DFT (r2SCAN) gives Cr2Hf4CN5 (P-3m1, No. 164) a N(E) within ~0.4 eV of E_F of 0.286 states/eV per atom, a DOS spin polarization near E_F of 8.62 % and a maximum site-projected spin moment of 2.620 μB.